* I4/mmm SrO2(001) on P63/mmc MoTe2(0001): r2SCAN+rVV10 work of interfacial separation 0.37 J/m², shortest interatomic distance across the interface 3.04 angstrom, interfacial dipole -0.22 eV
* Os(0001) on Mo-ended SrMoO3(001) (cubic perovskite structure): r2SCAN+rVV10 work of separation (WoS) 2.96 J/m², work of adhesion (limited to the metal's work of cohesion) 2.96 J/m², θc 101 degrees, interfacial spacing d 2.18 angstrom